Formula & Space group & Case & Theory & Remark & Result \\
\hline
amorphous In-Ga-Zn oxide (In:Ga:Zn = 2:3:1) & - & In atom (bonded to 5 O; to 4 O without the defect; 3.17 Å from the defect) at interstitial H (charge -1; as H on metal; nearest metals Ga at 1.7 Å, Zn at 1.8 Å, Ga at 2.7 Å, Ga at 3.1 Å and In at 3.2 Å) & r2SCAN meta-GGA & such values missed their lab check, which had only other elements; a learned potential made the glass; usually not the lowest form at this charge & quadrupole coupling C_Q of ¹¹⁵In -338 MHz; field-gradient asymmetry η 0.19 \\
Ga-Zn-O in the amorphous phase (Ga:Zn at. ratio 5:1) & - & Ga atom (bonded to 5 O; 2.77 Å from the defect) at interstitial H (charge -1; as H on metal; nearest metals Ga at 1.6 Å, Ga at 1.7 Å, Ga at 2.8 Å, Ga at 3.0 Å and Ga at 3.1 Å) & r2SCAN meta-GGA & such values missed their lab check; a learned potential made the glass; usually not the lowest form at this charge & quadrupole coupling C_Q of ⁷¹Ga -10.7 MHz; field-gradient asymmetry η 0.47 \\
H-covered Ru(0001) (θ = 1 ML, fcc sites) & - & N atom (bonded to 2 H and C, and to Ru of the surface; donating an H bond to O) of intact adsorbed (3-aminopropyl)triethoxysilane, adsorbed at an areal density of 0.63/nm² & PBEsol ΔSCF on r²SCAN+rVV10 geometries & its lab check passed, but had no case like this; at best metastable, as a reacted form is lower & core-level N 1s binding energy (from the Fermi level, calibrated to one measured line) 399.17 eV \\
ZB InP & - & P$_{\mathrm{In}}$ center, charge +1, spin 1/2, about C3v symmetry, nucleus: P with 1 P at 2.28 Å and 3 In at 2.62 to 2.66 Å, 3.98 Å from the atom with the most spin, mean of 3 alike & HSE06 hybrid DFT & its structure isn't quite that of the measured centre; the isotropic part lacks core polarization & principal ³¹P hyperfine value (smallest in size) 63.6 MHz; principal ³¹P hyperfine value (middle in size) 66.9 MHz; principal ³¹P hyperfine value (largest in size) 124 MHz \\
diffusion of the interstitial C along the coincidence interface of tetragonal MoSi2(110) with Ru(0001) & - & near-coincidence match 7:19, rotated through 4.2°, Ru layer strained in plane by 1.6% and 1.3% & DFT (PBEsol) & the same calculation in r2SCAN missed its lab check; an idealized interface & migration barrier (along [-111]) 1.53 eV; migration barrier (in the plane, perpendicular to [-111]) 1.53 eV; migration barrier in the easiest direction minus the bulk's 1.13 eV; migration barrier in the easiest direction minus the bulk's, plus the segregation energy -2.33 eV \\
alpha-TeO2 & P41212 & Pd on Te's site & r2SCAN meta-GGA & this charge state isn't settled & distance from the Pd atom to its nearest neighbour, O (charge -3) 2.09 Å; displacement of the Pd atom from the lattice site (charge -3) 0.73 Å; distance from the Pd atom to its nearest neighbour, O (charge -4) 2.07 Å; displacement of the Pd atom from the lattice site (charge -4) 1.05 Å \\
TiN & Fm$\bar{3}$m, #225 & C bound to the N vacancy, C with 6 Ti neighbors, incl. vacancy formation, μ_C from diamond, μ_N from pure N & RPBE on rescaled r²SCAN geometries & not checked against measurements & solution energy (without zero-point energy) 1.06 eV \\
NbB2 & P6/mmm & added Fe atom, having taken the site of one B, which it pushed off & r2SCAN meta-GGA & - & magnetic moment of Fe 0 μB; relaxation volume 16.6 Å³; shortest Fe-B distance 1.91 Å \\
In-Ga-O in the amorphous phase (In:Ga at. ratio 1:2) & - & In atom (bonded to 5 O; 3.90 Å from the defect) at an O vacancy (charge +2; the missing O was bonded to 1 In and 3 Ga; nearest metals Ga at 1.8 Å, Ga at 2.3 Å, In at 2.8 Å, Ga at 3.2 Å and Ga at 3.5 Å) & HSE06 on r²SCAN geometries & such values missed their lab check, which had only other elements; a learned potential made the glass; the sign means little, as η is near 1 & quadrupole coupling C_Q of ¹¹⁵In -181 MHz \\
Al-for-Ti substitutional defect at the coincidence heterointerface between C54 TiSi$_2$(001) and N-terminated wurtzite AlN(000$\bar{1}$) & - & substituting on the most open Ti site, one solute atom per 0.79 nm², matched at 4:9 surface cells, rotated by 0.1°, AlN strained by 2.5% and 1.9%, with a the shortest axis and c the longest & r2SCAN meta-GGA & not checked against measurements; an idealized interface, with no sites tried inside the AlN & segregation energy from a substitutional site in bulk TiSi2 (negative if bound) -1.02 eV \\
fluorinated (110) surface of rutile TiO$_2$ carrying 5.2 F/nm² in terminal positions and 5.2 F/nm² in bridging positions & - & etch step *TiF2 + *O + HF(g) + H2O(g) → *TiF2-F + *O-H + H2O(g) (HF splitting its H-F bond over TiF2 and O, with H2O as the proton's relay), starting coordination of one Ti at the site: 4 O at 1.86, 1.90, 1.90, 2.02 Å + 2 F at 1.97, 1.97 Å, A$_{cell}$ = 1.15 nm² & r²SCAN+rVV10 & not checked against measurements; a better way to the gas may need less; sensitive to the slab's thickness; the product is barely a minimum; the surface is metastable, as it has a lower form & desorption energy of the gaseous product 0.69 eV \\
a single Fe adatom at a close-packed step of Cu(100) & - & - & r²SCAN+rVV10 & - & distance to the nearest Cu atom (at the step's foot) 2.40 Å; Bader charge (at the step's foot) 0.36 e; magnitude of its Hirshfeld spin moment (at the step's foot) 3.35 μB \\
neutral aqueous hydrolysis of SiF$_3$–OSi(OH)F$_2$ (a cluster mimicking SiO$_2$) at the Si–O bond & - & in neat water with 3 additional explicit waters, associative route & r²SCAN-D4/SMD//B3LYP-D4 & this method missed its lab check & Gibbs energy of the product complex relative to the separated reactants (25 °C) -6.9 kJ/mol \\
sublimation 1/2 Mg2(C9H20NSi)4(s) → MgC18H40N2Si2(g) (C9H20NSi has SMILES C[Si](C)(C)[N-]C1CCCCC1) & - & crystalline molecular solid, P$\bar{1}$ symmetry, primitive-cell Z = 1 & rev-vdW-DF2 & this method missed its lab check on differences between like compounds; probably too high, as the crystal has no thermal expansion or disorder; a very soft mode may overstate the entropy and pressure & sublimation entropy at 298 K and 1 bar 320 J/(mol K) \\
In-Zn-O in the amorphous phase (In:Zn at. ratio 5:1) & - & O atom (bonded to 3 In and 1 Zn; 3.06 Å from the defect) at interstitial H (charge -1; as H on metal; nearest metals In at 1.8 Å, In at 2.1 Å, In at 2.8 Å, In at 3.1 Å and In at 3.2 Å) & r2SCAN meta-GGA & not checked against measurements; a learned potential made the glass; usually not the lowest form at this charge; without the cell's charged background, about 0.2 eV higher per unit of positive charge; with the core hole its sign may differ & initial-state O 1s binding-energy shift (relative to its element's mean in the defect-free film) 0.03 eV; initial-state O 1s binding-energy shift (relative to the same atom without the defect) 0.00 eV \\
Si vacancy near the interface in a HfO$_2$/SiO$_2$/Si(110) stack & - & on the Si side, 6.5 Å from interface 1 (SiO$_2$ on the top (110) face of Si), site with 4 Si nearest neighbors & HISS & one site in one model; a nearby site is lower; a lower state of another sort isn't counted; the same calculation in HSE06 missed its lab check & transition level above valence band of Si (-1/-2) 1.36 eV \\
a-In–Ga–Zn–O with cation ratio In:Ga:Zn = 2:1:1 & - & O vacancy (charge +1; the missing O was bonded to 2 In, 1 Ga and 1 Zn; nearest metals Ga at 2.2 Å, Zn at 2.2 Å, In at 2.4 Å, In at 2.7 Å and In at 3.2 Å) & HSE06 hybrid DFT & not checked against measurements; a learned potential made the glass & energy relative to the mean of the two neighbouring charge states (positive if this form is never stable) 0.73 eV \\
transition state of the gas-phase ligand exchange Ta((CH3)3CN)(N(CH3)2)3 + SiH2Cl2 → Ta((CH3)3CN)(N(CH3)2)2Cl + SiH2ClN(CH3)2 & - & step 2 of 2 along the singlet reaction coordinate & ωB97X-D3(BJ) & - & Si-N distance (bond that the reaction forms) 1.90 Å; Si-N Mayer bond order (bond that the reaction forms) 0.72 \\
rock salt-type ZnO:Li,Sc (4.17% Li, 4.17% Sc, relative to all cations) & - & relaxed lattice parameters and positions (zero stress), one Zn$_{44}$Li$_2$Sc$_2$O$_{48}$ SQS, no configurational averaging & r²SCAN+rVV10 & this method missed its lab check & energy relative to the wurtzite phase 103.0 meV per formula unit \\
a-In–Ga–Zn–O with cation ratio In:Ga:Zn = 1:4:1 & - & O atom (bonded to 1 In and 2 Ga; 2.70 Å from the defect) at an O vacancy (charge 0; the missing O was bonded to 1 In, 1 Ga and 1 Zn; nearest metals In at 2.3 Å, Zn at 2.3 Å, Ga at 2.6 Å, Ga at 2.6 Å and Zn at 3.2 Å) & r2SCAN meta-GGA & not checked against measurements; a learned potential made the glass; it may ionize in a larger cell; includes a lasting rearrangement of the glass; with the core hole its sign may differ & initial-state O 1s binding-energy shift (relative to its element's mean in the defect-free film) -0.12 eV; initial-state O 1s binding-energy shift (relative to the same atom without the defect) -0.27 eV \\
interface-adjacent H interstitial in the SiO$_2$/GaN(1$\bar{1}$00) heterostructure & - & within amorphous SiO$_2$, 2.1 Å off interface 1, attached to 1 O in charge state q = +1, to 1 Ga in charge state q = -1 & HSE06 hybrid DFT & one site in one model; one charge is only metastable; the H stays a proton, with its electrons on the stack's own atoms; its depth differs with its charge; this method missed its lab check & transition level above valence band of GaN (0/-1) 3.37 eV; transition level below conduction band of GaN (0/-1) -0.16 eV; transition level above valence band of amorphous SiO2 (0/-1) 4.33 eV; transition level below conduction band of amorphous SiO2 (0/-1) 3.14 eV \\
SiO$_2$ on strained Si$_{0.5}$Ge$_{0.5}$(001) lattice-matched in plane to Si & - & Si atom (bonded to 3 O at 1.64 to 1.65 Å and 1 Si at 2.63 Å; 1.3 Å from the defect's centre; 3.1 Å into the amorphous SiO2 from the interface) at an O vacancy (charge 0; 3.0 Å into the amorphous SiO2 from the interface) in a stack & r²SCAN ΔSCF on HSE06 geometries & atoms' shifts narrowly missed their lab check; one small model of the interface; the alloy is an ordered stand-in; a final state kept from drawing electrons into an empty level; the frozen core made Si's shifts 12% too large in test molecules & core-level Si 2p binding-energy shift (relative to the same atom without the defect) -0.71 eV \\
gas-phase reaction HfCp2Cl2 + Si(OSiH3)3 → HfCp2Cl + SiCl(OSiH3)3 & - & second reactant: a molecular model of an E′ centre, which is a threefold Si with an unpaired electron; surface modeled: silica & transition-state theory with Eckart tunneling on ωB97M-V//ωB97X-D3(BJ) & not checked against measurements; strong spin-orbit coupling is left out & log10 of the rate constant in cm³ molecule⁻¹ s⁻¹ (100 °C, high-pressure limit) -18.9; log10 of the rate constant in cm³ molecule⁻¹ s⁻¹ (200 °C, high-pressure limit) -18.5; log10 of the rate constant in cm³ molecule⁻¹ s⁻¹ (300 °C, high-pressure limit) -18.2; log10 of the rate constant in cm³ molecule⁻¹ s⁻¹ (400 °C, high-pressure limit) -18.0 \\
thermal ALD of CuAl2 on Al-terminated θ-CuAl2(001) from [Cu(Me-amd)]2, then AlH(CH3)2 & - & doses: 10 Pa for 2 s then 100 Pa for 10 s, with 5 s purges, Me-amd: N,N'-dimethylacetamidinate & a mean-field microkinetic model on RPBE//rev-vdW-DF2 (worse than guessing on published processes) & this model missed its lab check; growth from the precursor alone may be false; the precursor already loosens a ligand as it lands; the model has no sink for the precursor's carbon, so any that stays limits growth; saturation is unsure, as dense layers rebuild the surface; growth, off the film's composition, with solid AlN favoured; the co-reactant alone keeps depositing its own metal; not yet steady & net Al growth per cycle (100 °C) 0.24 atoms/nm²; net Cu growth per cycle (100 °C) 0.53 atoms/nm² \\
ZrSiO$_4$ & I4$_1$/amd, #141 & Al$_{\mathrm{Si}}$–Al$_{\mathrm{Si}}$ pair, charge -1, spin 1/2, about Cs symmetry, nucleus: O with 1 Al at 1.73 Å and 2 Zr at 2.05 to 2.20 Å, 2.78 Å from the atom with the most spin, mean of 2 alike & r²SCAN on HSE06 geometries & this charge is never the stable one & net spin on the atom (in its Voronoi cell) 0.061 electrons \\
Mo3Si & Pm-3n & free-standing 0.74 nm thick (111) film, 11 atomic layers, both faces Si-terminated, 300 K, current along [10-1] & RPBE on rescaled r²SCAN geometries & not checked against measurements & ballistic conductance per width 3.22 G₀/nm; ballistic conductance per cross-sectional area 0.334 ×10¹⁵ S/m²; ratio to the bulk's ballistic conductance per area 0.437; ratio to the bulk's conductivity (at the same constant relaxation time) 0.116 \\
the gas-phase addition MoO2(acac)2 + CH3OH → MoO(CH3O)(acac)2(OH) & - & acac: acetylacetonate & ωB97X-D3(BJ) (ωB97X-V for some structures) & - & reaction entropy at 298 K and 1 bar -161.9 J/(mol K); zero-point contribution to the reaction enthalpy -0.2 kJ/mol \\
hydroxylated α-cristobalite SiO$_2$(101) (single silanols, 4.9 OH/nm²) & - & surface O atom (bonded to H and Si, and to Al of the adsorbate; 0.2 Å above the adsorbate-free surface's top heavy atom) beside intact adsorbed Al(tBu)3, adsorbed at an areal density of 0.61/nm² & HSE06 ΔSCF on r²SCAN+rVV10 geometries & its lab check passed, but had no case like this & core-level O 1s binding energy (from the vacuum level of the adsorbate-free surface, calibrated to one measured line) 539.25 eV; core-level O 1s binding-energy shift (relative to the substrate's own line) 1.30 eV \\
SiH2I adsorbed on Ni/Si-terminated NiSi(111) precovered with 1.3 iPr-amd per nm² & - & 1.54 nm² cell, iPr-amd: N,N'-diisopropylacetamidinate & optB88-vdW//rev-vdW-DF2 & the same calculation in rev-vdW-DF2 missed its lab check on clean surfaces & formation energy (against SiH4(g), HI(g) and H2(g)) -1.72 eV \\
Ga-Zn-O in the amorphous phase (Ga:Zn at. ratio 2:1) & - & H atom (neighbours Ga at 1.72 Å (which has 4 O), Zn at 1.73 Å (3 O); nearest O at 2.58 and 2.60 Å; H at 2.18 Å) at an O vacancy holding two H (charge 0; as two H on metals; the missing O was bonded to 2 Ga and 1 Zn; nearest metals Ga at 1.7 Å, Zn at 1.8 Å, Ga at 2.1 Å, Ga at 3.0 Å and Ga at 3.3 Å) & HSE06 on r²SCAN geometries & such values missed their lab check, which had only other elements; a learned potential made the glass & quadrupole coupling C_Q of ²H 0.055 MHz; field-gradient asymmetry η 0.38 \\
ZnInGaO$_4$ & R3m, #160 & Fe$_{\mathrm{In}}$ center, modeled as ordered, 1 x 10^20 defects per cm^3 of charge +1 and 4 unpaired spins, ignoring phonon scattering by free carriers, mean over all directions & HSE06 (partly with r²SCAN force constants) + T-matrix and Boltzmann transport & the same calculation in r2SCAN missed its lab check on dopants that give free carriers; the defect's scattering is probably a little low; leaves out scattering by the defect's spin or reorientation; the change in the bonds probably reaches beyond the atoms calculated; the real, disordered material conducts heat much less well & lattice thermal conductivity at 300 K (free paths limited by boundaries to 20 nm) 5.17 W/(m K); lattice thermal conductivity at 300 K (free paths limited by boundaries to 100 nm) 8.87 W/(m K); lattice thermal conductivity at 300 K (free paths limited by boundaries to 1000 nm) 14.7 W/(m K) \\
w-AlN & - & Ga$_{\mathrm{Al}}$–O$_{\mathrm{N}}$ pair, charge -1, C1 but nearly Cs symmetry, atom: the defect's O, with 3 Al as neighbours & r2SCAN meta-GGA & - & single-atom (Einstein) wavenumber (stiffest axis, with all other atoms held) 666 cm-1; single-atom (Einstein) wavenumber (middle axis, with all other atoms held) 585 cm-1; single-atom (Einstein) wavenumber (softest axis, with all other atoms held) 376 cm-1 \\